First-principles data

Task: estimate the r2SCAN meta-GGA result for an interstitial sodium atom (Na_i) in HgZn3O4 (Pmn2_1).
Answer: volume change on inserting one Na atom 9.0 Å³ and net spin moment change of the simulation cell after inserting one sodium atom 0.00 Bohr magnetons

Q: What does r²SCAN+rVV10 give for an interstitial sodium atom (Na_i) in Mg3CdTe4 (P-4m2)?
A: The volume change on inserting one Na atom is 22.2 Å³ and the net spin moment change of the simulation cell after inserting one sodium atom is 0.00 Bohr magnetons.